DFT results

Within r²SCAN+U, ZnCoSnO4 (space group Imma) is found to have an absolute value of the spin moment μS at the Co site (SOC included) of 2.60 Bohr magnetons.
Within r²SCAN+rVV10, monoclinic CsInUTe3 (space group P2_1/m, #11) is found to have an absolute value of the spin moment μS at the U site (SOC included) of 2.30 Bohr magnetons and a net μ_spin (SOC) of 2.33 μB per formula unit.
Within r2SCAN, Sc2Hf2Co3 (space group R-3m) is found to have an absolute value of the spin moment μS at the Sc site (SOC included) of 0.22 Bohr magnetons.
tetragonal Sr2NiPt4Ge3 (space group P-4m2, #115) was studied in r2SCAN, where its absolute value of the spin moment μS at the Ni site (SOC included) equals 0.67 Bohr magnetons.